First-principles data

Within HSE, a neutral aluminum monovacancy (site 1 of 2) in Al3Pt12Nb in P4/mmm (cell size N_atoms = 32) is found to have an electronic DOS in a window of about ±0.4 eV centered on the Fermi energy of 0.443 states/eV per atom.
Within GGA-PBEsol, Au substituting for Pt (site 2 of 4) in TiPt4Ni3Si8 in Pm (1 in 8) is found to have an electronic DOS in a window of about ±0.4 eV centered on the Fermi energy of 0.424 states/eV per atom.
Au7Ag6 in R-3m was studied in HSE, where its electronic DOS in a window of about ±0.4 eV centered on the Fermi energy equals 0.231 states/eV per atom.
Substitutional manganese on the titanium site (next to 1 Rh and 12 Ti) in RhTi5 in P4/mmm (on 1 of 20 sublattice sites) was studied in MS-PBEl, where its electronic DOS in a window of about ±0.4 eV centered on the Fermi energy equals 1.166 states/eV per atom.